crystal  space group  system  theory  remark  principal ¹⁷⁷Hf hyperfine value (smallest in size) [MHz]  principal ¹⁷⁷Hf hyperfine value (middle in size) [MHz]  principal ¹⁷⁷Hf hyperfine value (largest in size) [MHz]
monoclinic HfO2  P21/c  interstitial Ag, charge 0, spin 1/2, about C1 symmetry, nucleus: Hf with 7 O at 2.09 to 2.32 Å and 1 Ag at 2.57 Å, 2.57 Å from the atom with the most spin  HSE06  hardly checked against measurements for such a metal; this charge is never the stable one; the orbital term is left out, and may be large; the isotropic part lacks core polarization  3.86  6.08  25.9